Computed values

Within binary-encounter-Bethe (BEB) theory on Hartree-Fock orbitals with an ωB97M-V threshold, gaseous TiCl(OH)2 (name: chlorodihydroxotitanium) (remark: not checked against measurements; Hartree-Fock's electronic state may differ from DFT's) is found to have a peak total electron-impact ionisation cross-section of 9.91 Å² and a peak position of the electron-impact ionization cross section of 84 eV.

The reaction GaCl3(g) + H* → GaCl2* + HCl(g) (exchange with a surface group; the two bonds swap partners) at a surface Si atom on H-covered Si(110) (1.25 nm² cell) was studied in rev-vdW-DF2//r2SCAN+rVV10 (remark: not checked against measurements; other bonds change too), where its overall reaction energy, from separated reactants to separated products equals 0.19 eV, its product-complex energy relative to the separated reactants (products adsorbed, not yet desorbed) equals -0.01 eV and its product desorption energy equals 0.21 eV.

OSiO/PtSi(011), Si-terminated, axes b < a < c was studied in rev-vdW-DF2, where its total net Bader charge summed over the adsorbate atoms equals -1.58 e, its work function change upon adsorption at one adsorbate per 1.58 nm² equals -0.01 eV and its highest harmonic vibrational frequency of the adsorbate equals 854 1/cm.

Within r2SCAN+rVV10, the reaction Al-O + H2 → Al-H + H-O of one molecule with one Al-O bond in amorphous phase of Al2O3 (before the molecule arrives at one representative 1.83 Å Al–O bond, attacked Al coordinated by 5 O, leaving O by 3 Al at 98° and 107° to that bond) (remark: a learned potential made the glass) is found to have a Bader effective charge of the Al being attacked of 2.50 e and a Bader effective charge of the departing O atom of -1.67 e.

Within r2SCAN ΔSCF, an O atom (neighbours In at 2.12 Å (which has 5 O), In at 2.15 Å (6 O), In at 2.31 Å (5 O), In at 2.33 Å (5 O); 2.76 Å from the defect) at an O vacancy holding one H (charge +1; as H on metal; the missing O was bonded to 3 In and 1 Ga; nearest metals In at 2.0 Å, In at 2.2 Å, In at 2.3 Å, Ga at 2.9 Å and In at 3.7 Å) in a-In-Ga-O (cation ratio In:Ga = 3:1) (remark: not checked against measurements; a learned potential made the glass; without the cell's charged background, about 0.2 eV higher per unit of positive charge) is found to have an O 1s core-level shift (CLS) from the mean O binding energy in the pristine film of -0.11 eV.

Within r2SCAN with a full core hole, an O atom (neighbours Ga at 1.93 Å (which has 4 O), Zn at 2.01 Å (5 O), Zn at 2.06 Å (4 O), In at 2.23 Å (6 O); 3.59 Å from the defect) at an O vacancy (charge +2; the missing O was bonded to 1 In and 3 Zn; nearest metals Zn at 2.0 Å, In at 2.2 Å, Zn at 2.4 Å, Zn at 2.7 Å and Zn at 3.3 Å) in InGaZnO4 (amorphous) (remark: such values missed their lab check; a learned potential made the glass; includes a lasting rearrangement of the glass) is found to have an O K-edge absorption onset shift relative to the same atom without the defect of 0.01 eV and an O K-edge XANES centroid shift (same atom, with defect minus without) of -0.03 eV.

the reaction Ru(chd)(CO)3* + O* → Ru(cyclo[CH2CHCHCHCHCH])(CO)3* + OH* on Ru(0001) precovered with 5.0 O per nm² (1.59 nm² cell, chd: 1,3-cyclohexadiene) was studied in RPBE//rev-vdW-DF2, where its barrier height from the separately adsorbed reactants equals 1.34 eV.

Within harmonic transition-state theory on RPBE//rev-vdW-DF2, the elementary step CH2CC* + * → CHCC* + H* on Mo(111) is found to have a log10 of the forward rate constant in s⁻¹ at 200 °C of 6.0, a log10 of the forward rate constant in s⁻¹ at 300 °C of 7.2, a log10 of the forward rate constant in s⁻¹ at 400 °C of 8.1 and a log₁₀(k_−1/s⁻¹), reverse step, per site with θ = 1 for each reacting adsorbate, T = 300 °C of 6.2.

one Sn atom on free-standing pristine monolayer 1H-WS2 (where it lands, in a periodic sheet of 81 atoms) was studied in r2SCAN+rVV10, where its E_HOMO − E_vac (atom side) equals -4.63 eV and its LUMO level, with the atom-side vacuum level as zero equals -3.92 eV.

Within LC-ωPBE, a Si_3≡Si• defect near the interface of the HfO2/SiO2/Si(001) stack (0.6 Å into the Si from interface 4, the lower (001) face of Si against SiO2, total charge 0, reaction: Si• + HF → Si-F + H) (remark: one path at one site in one model; the released atom ends up bonded, not free; not checked against measurements) is found to have an energy of the transition state relative to the final state of 1.52 eV.

The reaction C2H3O2* + H2 → AcOH + H* at a full inhibitor layer of acetic acid (bound by AcOH + OH* → C2H3O2* + H2O; 5.6 per nm²) on Cu2O(100) slab with 5.6 bridge-bonded OH per nm² (native Cu oxide model) (supercell area of 1.43 nm²) was studied in rev-vdW-DF2//r2SCAN+rVV10 (remark: r2SCAN+rVV10 missed its lab check on layers' densities and losses; the gaseous product is hardly bound there; the reference surface relaxed to a lower form), where its reaction energy with the products still adsorbed, referenced to the separated reactants equals 0.66 eV.

Within ωB97M-V/SMD//B3LYP-D4 with no outer waters, the conversion of singlet distorted octahedral [NbOCl(OH)2(H2O)2] to singlet trigonal bipyramidal [NbOCl(OH)2(H2O)] in aqueous solution (balanced with H2O(l)) (remark: not checked against measurements) is found to have a change in standard Gibbs free energy at 25 °C of 20.6 kJ/mol.

Within r2SCAN-D4//PBE0-D3(BJ), gaseous Pd(MeCp)2 (remark: a ground state's spin is unsure) is found to have a singlet-state energy minus triplet-state energy of 0.1 kJ/mol.

Within transition-state theory with Eckart tunneling on ωB97M-V//ωB97X-D3(BJ), the vapor-phase oxidative addition (OA) step IrCl(CO)2 + SiH2Cl2 → Ir(SiH2Cl)Cl2(CO)2 (remark: this method missed its lab check on rates; overstated, as the saddle lies below the reactants; may be far slower at low pressure) is found to have a log10 of the fraction of collisions leading to reaction at 100 °C (high-pressure limit) of -1.6, a log10 of the fraction of collisions leading to reaction at 200 °C (high-pressure limit) of -2.6, a log10 of the fraction of collisions leading to reaction at 300 °C (high-pressure limit) of -3.2 and a log10 of the fraction of collisions leading to reaction at 400 °C (high-pressure limit) of -3.7.

Within ωB97M-V/SMD//B3LYP-D4, the transition state in the aqueous cleavage of the In-O bond of In(OH)2(H2O)-OSi(OH)3 (a cluster model of a silicate of In) by OH⁻ (3 further explicit waters, etchant at 1 mol/L, hydrolysis; at this point: In-O breaks) is found to have an In–O(leaving group) Wiberg bond index of 0.08, an intrinsic atomic orbital partial charge on the central indium atom of 1.58 e and an IAO charge q(O) of the leaving atom of -0.91 e.

Within DD-PBE0 on HSE06 geometries, the B_Si-N_O complex in low quartz (silicon dioxide) (charge 0, spin 1, about C1 symmetry, nucleus: B with 3 O at 1.42 to 1.43 Å and 1 N at 1.63 Å, part of the defect, 1.63 Å from the atom with the most spin) (remark: the ground state is unsure; HSE06, which gave the structure, may spread the hole too far) is found to have an a_iso(¹¹B) of -12.7 MHz, a dipolar hyperfine coupling T of ¹¹B (A∥ = a_iso + 2T) of 2.71 MHz, a ¹¹B nuclear quadrupole coupling eQV_zz/h of 1.52 MHz and a net spin within the atom's Voronoi cell of -0.017 electrons.

Te-doped 3C-SiC (F-43m) with 6.25% of the C sites substituted (3.0×10²¹ cm⁻³) (non-SOC calculation, ordered array of neutral impurities, host at its undoped r2SCAN lattice constants) was studied in HSE06 on r2SCAN geometries (remark: this method missed its lab check), where its computed shift in bandgap energy from the undoped to the doped crystal (host-like band edges) equals -0.696 eV.

Within r2SCAN on PBEsol geometries, randomly placed Sc vacancies in Al3Sc (scandium trialuminide) in Pm-3m (48% of Sc sites, equivalent to 12.0 per 100 total lattice sites) is found to have an approximate Sc share of the projected DOS at the Fermi level of 51 % and an approximate Al share of the projected DOS at the Fermi level of 49 %.

Within harmonic transition-state theory on rev-vdW-DF2, the elementary step SiClI* → SiI* + Cl* at the Ni/Si-terminated (111) surface of NiSi (remark: this method missed its lab check on barriers; no saddle, as the path falls straight to the products; further bonds break past the saddle) is found to have a log₁₀(k_−1/s⁻¹), reverse step, per site with θ = 1 for each reacting adsorbate, T = 300 °C of 4.1.

Within r2SCAN, an O atom (bonded to 3 In and 1 Ga; to 2 In and 1 Ga without the defect; 3.25 Å from the defect) at interstitial H (charge -1; as a hydroxyl; nearest metals In at 2.6 Å, In at 2.7 Å, Ga at 2.8 Å, In at 2.8 Å and In at 3.0 Å) in a-In-Ga-O (cation ratio In:Ga = 1:1) (remark: such values missed their lab check; a learned potential made the glass; the structure isn't a minimum in HSE06; metals trap two of the electrons, and in HSE06 such forms are almost never as stable as charge +1; includes a lasting rearrangement of the glass) is found to have a ¹⁷O NMR quadrupolar coupling parameter C_Q of -2.11 MHz and a quadrupolar asymmetry parameter η_Q of 0.68.

the gas-phase ion-pair formation e⁻ + BF3(PMe3) → BF2(PMe3)⁺ + F⁻ + e⁻ was studied in B2GP-PLYP-D3(BJ)//ωB97X-D3(BJ) (remark: not checked against measurements), where its thermodynamic threshold energy at 0 K equals 8.34 eV.

gaseous C2H5 (name: ethyl radical) was studied in ωB97M-V//ωB97X-D3(BJ), where its energy of the relaxed cation relative to the cation at the neutral geometry equals -0.45 eV.

Within r2SCAN+rVV10, the band of the rock of CH3 bonded to Si (mixed with the antisymmetric Si-C stretch of CH3 bonded to Si; the 2nd highest in wavenumber of 3 such; 2 modes per cell) at the reacting site after the step O-H* + SiMe3(NMe2) → O-SiMe3* + HNMe2 on hydroxylated monoclinic HfO2(-111) slab carrying 2.3 bridging and 2.3 terminal OH groups per square nanometer (simulation cell of 1.3 nm²) (remark: not checked against measurements; the product may have lower forms) is found to have an infrared intensity per cell for polarization perpendicular to the surface of 0.3 km/mol.

polar Pca2₁ HfO2 with cation-site fractions of 3.12% Al and 3.12% Nb (σ = 0, single SQS configuration, Hf30AlNbO64) was studied in r2SCAN+rVV10, where its effective coordination number of O equals 3.4 and its mean bond length around O equals 2.118 Å.

Hf on Si's site paired with one Si vacancy in Hf2Si in I4/mcm was studied in PBEsol + transition-state theory with r2SCAN vibrations (remark: the same calculation in r2SCAN missed its lab check on diffusion in compounds; a lower path may exist), where its log10 D_defect (cm²/s) at 300 °C, in-plane (⊥ c) equals -49.8.

Within PBEsol + non-self-consistent spin-orbit coupling on rescaled r2SCAN geometries, a free-standing 0.63 nm diameter [110] nanowire of Nb (niobium metal) in Im-3m (periodic cell of 8 atoms, current parallel to the wire, at 300 K) (remark: not checked against measurements; very sensitive to the Fermi level) is found to have a Sharvin conductance at a Fermi-level offset of -0.2 eV of 6.19 G₀, a Sharvin conductance at a Fermi-level offset of -0.1 eV of 5.08 G₀, a Sharvin conductance at a Fermi-level offset of +0.1 eV of 4.38 G₀ and a Sharvin conductance at a Fermi-level offset of +0.2 eV of 5.07 G₀.

1T-PtSe2 monolayer, free-standing, with one top-side Se point vacancy and one Ir atom (adsorption from the upper side, 47 sheet atoms per supercell) was studied in HSE06+rVV10 on r2SCAN+rVV10 geometries, where its E_HOMO − E_vac (atom side) equals -6.06 eV and its LUMO level, with the atom-side vacuum level as zero equals -4.22 eV.

the aqueous cleavage of the Si-H bond of SiH-H on an edge of a ten-atom cage cut from silicon and capped with H, as on a (100) face (a cluster model of silicon) by HF2⁻ (3 further explicit waters, etchant at 1 mol/L, associative path) was studied in LC-ωPBE-D3(BJ)/SMD//B3LYP-D4 (remark: this method missed its lab check; a structure keeps a stray imaginary mode; the vibrations don't confirm a saddle), where its Gibbs energy of activation Δ‡G for TS1 measured from the isolated reactants (formation of the Si-F bond, 25 °C) equals 109.1 kJ/mol.

Within HSE06 on r2SCAN+rVV10 geometries, monoclinic (P21/c) Hf0.5Zr0.5O2 with Te on 3.12% of the cation sites (stress-free, one quasi-random Zr16Hf15TeO64 cell) (remark: not checked against measurements) is found to have a relative energy with respect to the ferroelectric Pca2_1 phase of -68.6 meV per formula unit.

single Cr atom on bicrystalline freestanding monolayer h-BN, 21.8° tilt boundary, 5-7 ring structure with N-N bonds was studied in HSE06+rVV10 on r2SCAN+rVV10 geometries (remark: the same calculation in r2SCAN+rVV10 missed its lab check), where its −ΔE_ads at the most stable site, relative to the free atom equals 1.32 eV, its transition-state energy for penetration relative to the free atom equals 1.24 eV, its energy change from an adatom on the pristine sheet to the most stable site equals -1.13 eV and its relative energy of the pass-through transition state (zero: adatom on pristine sheet) equals 1.43 eV.

Within scalar-relativistic CCSD(T), an isolated pair of neutral N and Mo atoms (lowest electronic state found, relative to the separate atoms) (remark: not checked against measurements) is found to have an interaction energy at a separation of 0.3 Å of 2384.3 eV, an interaction energy at a separation of 0.35 Å of 1619.7 eV, an interaction energy at a separation of 0.4 Å of 1138.1 eV, an interaction energy at a separation of 0.45 Å of 824.9 eV, an interaction energy at a separation of 0.5 Å of 612.9 eV and an interaction energy at a separation of 0.6 Å of 350.1 eV.

dissociation of adsorbed SiHF3 into SiHF2* and F* on Si-terminated C54 TiSi2(111) was studied in rev-vdW-DF2 (remark: this method missed its lab check; a pose with a barely broken bond is lower; a lower path, on which other bonds change too, may exist), where its energy barrier for the surface reaction from the adsorbed initial state equals 1.12 eV.